DFT results

1. 3C-SiC (F-43m, cubic), C-site Cu, relaxed off-site Cu, interstitial–vacancy-like configuration, defect charge +3: DFT (PBEsol) (remark: from a small supercell, whose images affect the defect strongly) interatomic distance from Cu to each of its 3 nearest C among the neighbours of Cu and of its original site 2.12 angstrom, Cu–C bond-stretching force constant k (3 closest C among the neighbours of Cu and of its original site) 4.0 eV/Å², interatomic distance from Cu to each of its 3 nearest Si among the neighbours of Cu and of its original site 2.20 angstrom, Cu–Si bond-stretching force constant k (3 closest Si among the neighbours of Cu and of its original site) 8.5 eV/Å², copper–silicon separation for the 4th closest Si in the combined coordination environment of Cu and its unrelaxed site 3.44 angstrom, stretching constant k(Cu–Si) for the 4th nearest Si among atoms neighboring Cu or its starting site -0.5 eV/Å²